a free-standing (101) film of 6 cation layers cut from tetragonal (P42/nmc) HfO2, indexed on a 3.6 × 3.6 × 5.2 Å cell, bare, doped with 2 In for Hf and 1 O vacancy per 45 Å² cell, dopants in the second cation layer / PBEsol on r2SCAN+rVV10 geometries (remark: the same calculation in r2SCAN+rVV10 missed its lab check; the doped film is only metastable; the doped film is only metastable with the dopants in the middle) / segregation energy from the film's middle (negative if favorable) -0.758 eV per In